DFT results

the second intermediate in the aqueous cleavage of the Si-O bond of SiF3-OZr(OH)3 (a cluster model of a silicate of Zr) by water, 3 further explicit waters, in pure water, associative path; at this point: adduct by ωB97M-V/SMD//B3LYP-D4 -> Si–O(leaving group) Wiberg bond index 0.63, IAO partial charge of the central Si 2.01 e, charge of the departing O atom in the intrinsic atomic orbital basis -0.84 e
first transition state in the aqueous cleavage of the Si-O bond of Si(CH3)2(OH)-OSi(OH)3 (a cluster model of a low-k organosilicate) by HO2⁻ (keeping its O-O bond), 3 further explicit waters, etchant at 1 mol/L, associative path; at this point: Si-O forms and H transfer by ωB97M-V/SMD//B3LYP-D4 -> Si–O(leaving group) Wiberg bond index 0.69, IAO partial charge of the central Si 1.67 e, charge of the departing O atom in the intrinsic atomic orbital basis -1.00 e, Wiberg bond index (WBI) for the incipient Si–O bond 0.17